## Cd3Hg2S3Te2 in I-4m2
DFT-PBEsol results
G_Hill: 13.44 GPa
Young's modulus E in the Hill approximation: 37.10 GPa
elastic tensor component C11: 78.44 GPa
elastic tensor component C12: 33.38 GPa
elastic tensor component C13: 45.60 GPa
elastic tensor component C33: 60.17 GPa

## BaMoSe4 in I41/a
PET-MAD-S 1.6 (machine-learned potential) results
G_Hill: 7.01 GPa
Young's modulus E in the Hill approximation: 19.43 GPa
elastic tensor component C11: 42.88 GPa
elastic tensor component C12: 22.11 GPa
elastic tensor component C13: 21.69 GPa
elastic tensor component C33: 37.95 GPa

## Li3SbO4 in C2/m
DFT-PBEsol results
G_Hill: 40.07 GPa
Young's modulus E in the Hill approximation: 104.4 GPa
Poisson's ratio νH in the Hill approximation: 0.303
polycrystalline longitudinal sound velocity: 5.636 km/s
polycrystalline shear wave velocity: 2.998 km/s

## TaW4TiN6 in P-6m2
MACE-MPA-0 (machine-learned potential) results
G_Hill: 150.5 GPa
Young's modulus E in the Hill approximation: 400.1 GPa
elastic tensor component C11: 638.3 GPa
elastic tensor component C12: 305.5 GPa
elastic tensor component C13: 237.1 GPa
elastic tensor component C33: 680.4 GPa

## ScGaTa2O8 in Cm
MACE-MPA-0 (machine-learned potential) results
G_Hill: 55.96 GPa
Young's modulus E in the Hill approximation: 150.3 GPa
Poisson's ratio νH in the Hill approximation: 0.343
polycrystalline longitudinal sound velocity: 6.144 km/s
polycrystalline shear wave velocity: 3.004 km/s
Debye temperature from elastic constants: 422.0 K

## Sc2AlN3 in Cmc21
PET-OMAD-S (machine-learned potential) results
G_Hill: 72.45 GPa
Young's modulus E in the Hill approximation: 189.4 GPa
Poisson's ratio νH in the Hill approximation: 0.307
polycrystalline longitudinal sound velocity: 8.459 km/s
polycrystalline shear wave velocity: 4.461 km/s
Debye temperature from elastic constants: 647.1 K

## Co2Pt4AuNi in P4mm
PET-OMat-S (machine-learned potential) results
G_Hill: 66.69 GPa
Young's modulus E in the Hill approximation: 178.8 GPa
elastic tensor component C11: 333.2 GPa
elastic tensor component C12: 101.5 GPa
elastic tensor component C13: 147.0 GPa
elastic tensor component C33: 235.1 GPa

## CrRh2 in I4/mmm
MACE-MPA-0 (machine-learned potential) results
G_Hill: 120.5 GPa
Young's modulus E in the Hill approximation: 303.3 GPa
elastic tensor component C11: 397.2 GPa
elastic tensor component C12: 84.17 GPa
elastic tensor component C13: 138.5 GPa
elastic tensor component C33: 369.4 GPa

## ZrTa2W8 in C2/m
EAM (force field) results
G_Hill: 121.0 GPa
Young's modulus E in the Hill approximation: 314.0 GPa
Poisson's ratio νH in the Hill approximation: 0.297
polycrystalline longitudinal sound velocity: 4.891 km/s
polycrystalline shear wave velocity: 2.628 km/s
Debye temperature from elastic constants: 342.7 K

## LaIr2In9 in P6/mmm
MACE-MPA-0 (machine-learned potential) results
G_Hill: 18.02 GPa
Young's modulus E in the Hill approximation: 49.64 GPa
elastic tensor component C11: 99.61 GPa
elastic tensor component C12: 74.89 GPa
elastic tensor component C13: 51.45 GPa
elastic tensor component C33: 73.75 GPa

## Ti5NbCo6 in Immm
SevenNet-l3i5 (machine-learned potential) results
remark: doubtful: it relaxed to a cell whose proportions differ from the given one's by over 8%
G_Hill: 30.07 GPa
Young's modulus E in the Hill approximation: 85.22 GPa
Poisson's ratio νH in the Hill approximation: 0.417
polycrystalline longitudinal sound velocity: 5.458 km/s
polycrystalline shear wave velocity: 2.062 km/s
Debye temperature from elastic constants: 293.1 K

## CoAu5 in Cmmm
EAM (force field) results
remark: not the ground state
G_Hill: 36.18 GPa
Young's modulus E in the Hill approximation: 101.6 GPa
Poisson's ratio νH in the Hill approximation: 0.404
polycrystalline longitudinal sound velocity: 3.524 km/s
polycrystalline shear wave velocity: 1.415 km/s
Debye temperature from elastic constants: 189.4 K

## NaLa2TlSe4 in P2/m
PET-OMat-S (machine-learned potential) results
G_Hill: 17.91 GPa
Young's modulus E in the Hill approximation: 45.52 GPa
Poisson's ratio νH in the Hill approximation: 0.271
polycrystalline longitudinal sound velocity: 3.231 km/s
polycrystalline shear wave velocity: 1.811 km/s
Debye temperature from elastic constants: 190.6 K

## Ba3CaS4 in P4/mmm
PET-OMat-S (machine-learned potential) results
G_Hill: 25.64 GPa
Young's modulus E in the Hill approximation: 64.12 GPa
elastic tensor component C11: 75.23 GPa
elastic tensor component C12: 35.98 GPa
elastic tensor component C13: 17.27 GPa
elastic tensor component C33: 94.06 GPa

## ScSiO in R-3m
SevenNet-0 (machine-learned potential) results
G_Hill: 39.51 GPa
Young's modulus E in the Hill approximation: 106.6 GPa
elastic tensor component C11: 174.7 GPa
elastic tensor component C12: 107.7 GPa
elastic tensor component C13: 92.66 GPa
elastic tensor component C33: 137.3 GPa

## Zn6Te5O in I222
MACE-MPA-0 (machine-learned potential) results
G_Hill: 22.75 GPa
Young's modulus E in the Hill approximation: 59.91 GPa
Poisson's ratio νH in the Hill approximation: 0.317
polycrystalline longitudinal sound velocity: 3.700 km/s
polycrystalline shear wave velocity: 1.917 km/s
Debye temperature from elastic constants: 223.4 K

## Ta7Ru in Im-3m
PET-OMat-S (machine-learned potential) results
G_Hill: 47.61 GPa
Young's modulus E in the Hill approximation: 132.4 GPa
elastic tensor component C11: 279.8 GPa
elastic tensor component C12: 163.3 GPa
elastic tensor component C44: 41.59 GPa
Poisson's ratio νH in the Hill approximation: 0.391

## BaCaCdAs2 in Cmc21
PET-MAD-S 1.6 (machine-learned potential) results
G_Hill: 28.60 GPa
Young's modulus E in the Hill approximation: 70.29 GPa
Poisson's ratio νH in the Hill approximation: 0.229
polycrystalline longitudinal sound velocity: 3.976 km/s
polycrystalline shear wave velocity: 2.357 km/s
Debye temperature from elastic constants: 254.8 K

## MoNi2Zn in P4/mmm
PET-OMat-S (machine-learned potential) results
G_Hill: 83.53 GPa
Young's modulus E in the Hill approximation: 217.9 GPa
elastic tensor component C11: 324.4 GPa
elastic tensor component C12: 101.0 GPa
elastic tensor component C13: 148.7 GPa
elastic tensor component C33: 232.9 GPa

## In4GaSb2As3 in Cm
PET-OMAD-S (machine-learned potential) results
G_Hill: 23.64 GPa
Young's modulus E in the Hill approximation: 61.09 GPa
Poisson's ratio νH in the Hill approximation: 0.292
hardness (Vickers, empirical estimate): 3.570 GPa
polycrystalline longitudinal sound velocity: 3.784 km/s
polycrystalline shear wave velocity: 2.051 km/s

## pyrite-type PbO2
DFT (LDA) results
G_Hill: 60.79 GPa
Young's modulus E in the Hill approximation: 161.0 GPa
elastic tensor component C11: 218.3 GPa
elastic tensor component C12: 120.2 GPa
elastic tensor component C44: 70.16 GPa
Poisson's ratio νH in the Hill approximation: 0.325

## Ti6CdSn in Pmm2
PET-OMAD-S (machine-learned potential) results
G_Hill: 40.25 GPa
Young's modulus E in the Hill approximation: 107.7 GPa
Poisson's ratio νH in the Hill approximation: 0.338
polycrystalline longitudinal sound velocity: 5.146 km/s
polycrystalline shear wave velocity: 2.544 km/s
Debye temperature from elastic constants: 328.8 K

## Sn3SiO8 in C222
DFT (r2SCAN) results
G_Hill: 67.52 GPa
Young's modulus E in the Hill approximation: 180.3 GPa
Poisson's ratio νH in the Hill approximation: 0.335
polycrystalline longitudinal sound velocity: 6.846 km/s
polycrystalline shear wave velocity: 3.411 km/s

## Pb2STe in C2/m
DFT (r2SCAN) results
G_Hill: 25.85 GPa
Young's modulus E in the Hill approximation: 65.63 GPa
structural energy difference relative to the P4/mmm form: -50.74 meV/atom
Poisson's ratio νH in the Hill approximation: 0.269
polycrystalline longitudinal sound velocity: 3.239 km/s